an O vacancy holding one H in amorphous InGaZnO4
functional: DD-PBE0
remark: a learned potential made the glass; not checked against measurements
standard deviation of the per-H reaction energy for H uptake by the vacancy from H₂ gas across sites, charge state 0 when empty, +1 when filled, EF at the conduction band minimum: 0.37 eV
standard deviation of the per-H reaction energy for H uptake by the vacancy from H₂ gas across sites, charge state +2 when empty, +1 when filled, EF at the conduction band minimum: 0.44 eV

gaseous CrO2, name: chromium dioxide
functional: binary-encounter-Bethe (BEB) theory on Hartree-Fock orbitals with an ωB97M-V threshold
remark: not checked against measurements; its ionization threshold is unsure; Hartree-Fock's electronic state may differ from DFT's
total electron-impact ionization cross section at 100 eV: 5.40 Å²
total electron-impact ionization cross section at 200 eV: 4.89 Å²
total electron-impact ionization cross section at 500 eV: 3.22 Å²
total electron-impact ionization cross section at 1000 eV: 2.05 Å²

c-BAs, C dopant on an As site, q = -1
functional: HSE06
remark: from a small supercell, whose images affect the defect strongly
direction-independent on-site spring constant k of carbon: 20.4 eV/Å²

Cu_3 cluster on the clean MgO(100) surface, without surface reaction
functional: PBEsol
remark: the same calculation in r2SCAN+rVV10 missed its lab check; the flat form isn't level
energy of the heaped or upright form less the flat-lying form: -0.26 eV

clean NiSi(010) surface (indexed in Pnma with b as the shortest axis), C atom (bonded to 3 H and N; one of 2 alike) of intact adsorbed SiMe3(NMe2), coverage = 0.89/nm2
functional: RPBE ΔSCF on r2SCAN+rVV10 geometries
remark: not checked against measurements; the thin slab distorts; the surface is metastable, as it has a lower form
shift in carbon 1s binding energy, after adding the work function of the surface without adsorbate, from that of C bonded to 3 H and one N in N,N-dimethyltrimethylsilylamine vapour: -0.65 eV

the reaction (MeCp)* → cyclo[C(CH2)CHCHCHCH]* + H* on Si-terminated PtSi(011) (axes b < a < c)
functional: harmonic transition-state theory on r2SCAN+rVV10//rev-vdW-DF2
remark: the same calculation in rev-vdW-DF2 missed its lab check on barriers; the barrier may be too low, as DFT didn't follow the whole path
decadic logarithm of the forward rate coefficient in s⁻¹ at 200 °C: 4.4
decadic logarithm of the forward rate coefficient in s⁻¹ at 300 °C: 6.0
decadic logarithm of the forward rate coefficient in s⁻¹ at 400 °C: 7.2
300 °C reverse rate constant per site at unit coverages, log10(k/s⁻¹): -2.2

XeF₂ adsorbed on the clean TiN(100) surface, coverage 0.86 per nm², reacted: split into Xe (on Ti) and 2 × F (on Ti), 2 Xe-F bonds opened
functional: r2SCAN+rVV10
remark: this method missed its lab check
energy of reactive adsorption from the gas phase, negative for exothermic adsorption: -8.21 eV

orthorhombic ZrO₂ (Pca21, No. 29) with 6.25% of its cations replaced by Y, one (001) cation plane being filled before the adjacent one is started, and 1.56% of its O sites left vacant to balance the charge, stress-free Zr₃₀Y₂O₆₃ supercell, lowest-barrier unconstrained polarization reversal pathway found in 32 f.u.
functional: r2SCAN+rVV10
volume per cation at the transition state: 34.13 Å^3
calculated VBM–CBM gap (at the transition state): 4.35 eV